Simulation summary

At the B2GP-PLYP-D3(BJ)//ωB97X-D3(BJ) level, gaseous RuI4⁻ (sextet, anion of: ruthenium tetraiodide) (remark: a ground state's spin is unsure) shows an electronic energy of the quartet relative to the sextet of 0.10 eV and an electronic energy of the doublet relative to the sextet of -0.02 eV. According to PBE0-D3(BJ)//ωB97X-D3(BJ), gaseous MnOCl⁺ (sextet, rearranged, cation of: chlorooxomanganese) (remark: the quartet is spin-contaminated, so the true gap may differ much; a ground state's spin is unsure) has an electronic energy of the quartet relative to the sextet of 0.12 eV. According to PBE0-D3(BJ)//ωB97X-D3(BJ), gaseous W(CO)(PH3)⁺ (sextet, cation of: carbonyl(phosphine)tungsten) has an electronic energy of the quartet relative to the sextet of 0.11 eV. At the r2SCAN-D4//ωB97X-D3(BJ) level, gaseous Mo(C4H6)⁻ (sextet, anion of: (butadiene)molybdenum) (remark: a ground state's spin is unsure) shows an electronic energy of the quartet relative to the sextet of 0.01 eV. According to r2SCAN-D4//ωB97X-D3(BJ), gaseous FeOCl (name: chlorooxoiron) (remark: the quartet is spin-contaminated, so the true gap may differ much; a ground state's spin is unsure) has an electronic energy of the quartet relative to the sextet of 0.55 eV. According to PBE0-D3(BJ)//ωB97X-D3(BJ), gaseous Mo(NH3)⁻ (sextet, anion of: amminemolybdenum) (remark: the quartet is spin-contaminated, so the true gap may differ much; the ion is at best metastable) has an electronic energy of the quartet relative to the sextet of 0.65 eV. According to B2GP-PLYP-D3(BJ)//ωB97X-D3(BJ), gaseous WH2⁻ (sextet, anion of: tungsten dihydride) has an electronic energy of the quartet relative to the sextet of 0.20 eV. At the PBE0-D3(BJ)//ωB97X-D3(BJ) level, gaseous ReCl3⁻ (sextet, anion of: rhenium trichloride) (remark: a ground state's spin is unsure; the ion may have a lower form) shows an electronic energy of the quartet relative to the sextet of 0.20 eV. At the B2GP-PLYP-D3(BJ)//ωB97X-D3(BJ) level, gaseous Cr(CO)3⁻ (sextet, anion of: tricarbonylchromium) (remark: the quartet is spin-contaminated, so the true gap may differ much; a ground state's spin is unsure) shows an electronic energy of the quartet relative to the sextet of 0.47 eV. At the B2GP-PLYP-D3(BJ)//ωB97X-D3(BJ) level, gaseous Cr(PF3)2⁻ (sextet, anion of: bis(trifluorophosphine)chromium) (remark: the quartet is spin-contaminated, so the true gap may differ much) shows an electronic energy of the quartet relative to the sextet of 0.55 eV. According to PBE0-D3(BJ)//ωB97X-D3(BJ), gaseous MoF(OH)⁻ (sextet, anion of: fluoro(hydroxo)molybdenum) (remark: a ground state's spin is unsure) has an electronic energy of the quartet relative to the sextet of 0.20 eV. At the ωB97M-V//ωB97X-D3(BJ) level, gaseous MoHCl⁺ (sextet, rearranged, cation of: chlorohydridomolybdenum) shows an electronic energy of the quartet relative to the sextet of 0.52 eV. At the ωB97M-V//ωB97X-D3(BJ) level, gaseous FeS2⁻ (sextet, anion of: iron disulfide) (remark: the quartet is spin-contaminated, so the true gap may differ much) shows an electronic energy of the quartet relative to the sextet of 0.30 eV. At the B2GP-PLYP-D3(BJ)//ωB97X-D3(BJ) level, gaseous MoCl(NCMe) (name: (acetonitrile)chloromolybdenum) (remark: a ground state's spin is unsure) shows an electronic energy of the quartet relative to the sextet of 0.01 eV. According to B2GP-PLYP-D3(BJ)//ωB97X-D3(BJ), gaseous FeF2(CO)2⁺ (sextet, cation of: dicarbonyldifluoroiron) (remark: a ground state's spin is unsure) has an electronic energy of the quartet relative to the sextet of 0.24 eV. At the r2SCAN-D4//ωB97X-D3(BJ) level, gaseous Fe(O2CH) (name: (formato)iron) (remark: the quartet is spin-contaminated, so the true gap may differ much; a ground state's spin is unsure) shows an electronic energy of the quartet relative to the sextet of 0.37 eV. According to ωB97M-V//ωB97X-D3(BJ), gaseous WClBr⁻ (sextet, anion of: bromochlorotungsten) (remark: a ground state's spin is unsure; the ion may have a lower form) has an electronic energy of the quartet relative to the sextet of 0.00 eV. According to PBE0-D3(BJ)//ωB97X-D3(BJ), gaseous Mo(Me-amd) (name: (N,N'-dimethylacetamidinato)molybdenum) (remark: the quartet is spin-contaminated, so the true gap may differ much) has an electronic energy of the quartet relative to the sextet of 0.55 eV. At the B2GP-PLYP-D3(BJ)//ωB97X-D3(BJ) level, gaseous MoCl2(PMe3)⁻ (sextet, anion of: dichloro(trimethylphosphine)molybdenum) (remark: a ground state's spin is unsure) shows an electronic energy of the quartet relative to the sextet of -0.13 eV. At the ωB97M-V//ωB97X-D3(BJ) level, gaseous MoFCl⁻ (sextet, anion of: chlorofluoromolybdenum) shows an electronic energy of the quartet relative to the sextet of 0.46 eV. At the ωB97M-V//ωB97X-D3(BJ) level, gaseous Mo(PF3)2⁺ (sextet, cation of: bis(trifluorophosphine)molybdenum) (remark: a ground state's spin is unsure) shows an electronic energy of the quartet relative to the sextet of 0.12 eV. At the ωB97M-V//ωB97X-D3(BJ) level, gaseous Fe(OH) (name: hydroxoiron) (remark: the quartet is spin-contaminated, so the true gap may differ much; a ground state's spin is unsure) shows an electronic energy of the quartet relative to the sextet of -0.06 eV. According to r2SCAN-D4//ωB97X-D3(BJ), gaseous Fe(allyl) (name: (allyl)iron) (remark: a ground state's spin is unsure) has an electronic energy of the quartet relative to the sextet of 0.13 eV. According to ωB97M-V//ωB97X-D3(BJ), gaseous MoCl(NMe2)⁻ (sextet, anion of: chloro(dimethylamido)molybdenum) (remark: a ground state's spin is unsure) has an electronic energy of the quartet relative to the sextet of 0.03 eV. According to B2GP-PLYP-D3(BJ)//ωB97X-D3(BJ), gaseous FeO(OH) (name: hydroxooxoiron) (remark: the quartet is spin-contaminated, so the true gap may differ much; a ground state's spin is unsure) has an electronic energy of the quartet relative to the sextet of 0.43 eV. At the PBE0-D3(BJ)//ωB97X-D3(BJ) level, gaseous CoF3⁺ (sextet, cation of: cobalt trifluoride) (remark: a ground state's spin is unsure) shows an electronic energy of the quartet relative to the sextet of 0.14 eV. At the r2SCAN-D4//ωB97X-D3(BJ) level, gaseous MoF2⁻ (sextet, anion of: molybdenum difluoride) (remark: a ground state's spin is unsure) shows an electronic energy of the quartet relative to the sextet of 0.54 eV. According to r2SCAN-D4//ωB97X-D3(BJ), gaseous OsF2⁺ (sextet, cation of: osmium difluoride) has an electronic energy of the quartet relative to the sextet of 0.27 eV. At the B2GP-PLYP-D3(BJ)//ωB97X-D3(BJ) level, gaseous NbCl⁻ (sextet, anion of: niobium monochloride) (remark: a ground state's spin is unsure) shows an electronic energy of the quartet relative to the sextet of 0.03 eV. According to B2GP-PLYP-D3(BJ)//ωB97X-D3(BJ), gaseous FeBr (name: iron monobromide) (remark: a ground state's spin is unsure) has an electronic energy of the quartet relative to the sextet of 0.33 eV. At the B2GP-PLYP-D3(BJ)//ωB97X-D3(BJ) level, gaseous Fe(OH)(Me-amd)⁺ (sextet, cation of: (N,N'-dimethylacetamidinato)(hydroxo)iron) (remark: the quartet is spin-contaminated, so the true gap may differ much) shows an electronic energy of the quartet relative to the sextet of 0.50 eV.